First-principles data

CuAu-ordered Ga2SbAs [P-4m2], at 4 GPa by rSCAN -> calculated minimum vertical band gap 0.535 eV; vs measured: GaAs0.5Sb0.5 (alloy, F-43m) at ambient pressure: band gap 0.81 eV
Sc4In2AlN7 [R3m, No. 160] by PET-OMat-S (machine-learned potential) -> cell volume per atom 12 Å3/atom